Calculated properties

We ran harmonic transition-state theory on rev-vdW-DF2 on the reaction AlH3(N(CH3)3)* → AlH2(N(CH3)3)* + H* on Al-terminated RuAl(100) precovered with 2.5 (EtCp) per nm² (1.61 nm² cell) (remark: this method missed its lab check on clean surfaces' barriers; the layer rearranges into a higher form than its reference, and a lower one may exist; the search may have missed a lower arrangement of the layer; any barrier to entering the layer is left out; may be too fast, as any rise to the separated fragments isn't counted) and found that its decadic logarithm of the reactive sticking coefficient at 300 °C in the absence of blocking by the layer is -4.1.
When InGaZnO4 (R3m) with Sr on 11.1% of the Zn sites (1.4×10²¹ cm⁻³) (crystal with Ga and Zn in separate layers, periodic array of neutral dopants, at the undoped r2SCAN lattice, no spin-orbit coupling) is calculated with TASK on r²SCAN geometries (remark: not checked against measurements), the host-band free-carrier count per dopant is 0.00.
When Li migration by the vacancy mechanism in W2C (P-31m) (on W's site, paired with a vacancy of W) is calculated with r2SCAN, the Bader atomic charge of lithium in the transition-state configuration is 0.84 e, the magnetic moment of Li at the transition state is 0 μ_B, the defect relaxation volume in the saddle-point configuration is -6.9 Å3, the minimum Li-C distance at the transition state is 2.04 Å and the minimum Li-W distance at the transition state is 2.62 Å.
When SiCl2OC(CH3)(CHC(CH3)(O))* → SiClOC(CH3)(CHC(CH3)(O))* + Cl* on Co/Si-terminated CoSi2(110) is calculated with rev-vdW-DF2, the stretched Si-Cl bond length in the TS geometry (bond breaking) is 2.51 Å, the imaginary frequency of the transition state (magnitude, rigid slab) is 107 1/cm, the net Bader charge of the adsorbate at the transition state is -1.71 e and the ZPVE correction to the forward barrier height is 0.00 eV.